Simulation summary

When CaF2 (Fm-3m) is measured, the cohesive energy is 1548 kJ/mol, or 5.348 eV per atom (enthalpy of atomization). When CaF2 (fluorite, Fm-3m) is measured, the density is 3.2 g/cm³. r²SCAN predicts that CaF2 [Pn-3m] has a mass density of 2.14 g cm⁻³ and a cohesive energy of 5.15 eV/atom. r²SCAN+rVV10 predicts that rhombohedral ZnInPTe [R3m, no. 160] has a magnetization M of 0.00 μB/atom. r²SCAN+DMFT at 600 K, paramagnetic predicts that orthorhombic Sr12Co5FeGa6As6O18 [C222, no. 21] (double counting: following, bands: r2scan, kelvin: 600) (remark: with its metals' d counts shifted unequally) has a DMFT mass enhancement of 1.37 and a Sommerfeld parameter γ per f.u. in dynamical mean-field theory (DMFT) of 40.5 mJ/(mol K²). r²SCAN gives cubic Fe7Co8Sb [Pm-3m, no. 221] a bulk modulus B of 185 GPa. PBEsol+DMFT at 600 K with a fixed double counting, paramagnetic gives TcPd5 [C2/m] (double counting: fixed, bands: pbesol, kelvin: 600) a paramagnetic DMFT band gap of 0.0 eV, a DMFT mass enhancement of 1.48, a Sommerfeld parameter γ per f.u. in dynamical mean-field theory (DMFT) of 23.5 mJ/(mol K²), a largest long-lived local moment along one axis in paramagnetic DMFT of 1.06 Bohr magnetons and a largest unscreened (instantaneous) local moment along one axis within DMFT of 2.14 Bohr magnetons. r²SCAN gives cubic Sc3Ni8Zn5 [Pm-3m, no. 221] a magnetization M of 0.00 μB/atom. r²SCAN predicts that Lu3CuO5 [P-6m2] has a volume of 14.5 Å^3/atom. r²SCAN with spin-orbit coupling, self-consistent gives tetragonal Mn5Ir2Ga [P-4m2, no. 115] a self-consistent r2SCAN magnetocrystalline anisotropy constant K of 8.60 MJ/m³ and a magnetocrystalline anisotropy energy per magnetic site in r2SCAN with self-consistent spin-orbit coupling of 1.203 meV. r²SCAN+U predicts that monoclinic VB2O4 [C2/c, no. 15] has a largest site-resolved magnetic moment of 2.18 Bohr magnetons, a magnetization of 0.00 T and a ferromagnetic stabilization energy relative to the lowest competing magnetic order of -231 meV per magnetic atom. HSEsol predicts that tetragonal CsGe [I41/acd, no. 142] has a computed band gap of 1.40 eV. r²SCAN predicts that the (001) surface of La6Mg5Ti5O24 [P-1] (remark: may be polar) has a specific surface energy of 1.45 J/m2. r²SCAN gives triclinic Ba2CaRuSb3 [P1, no. 1] a computed band gap of 0.00 eV.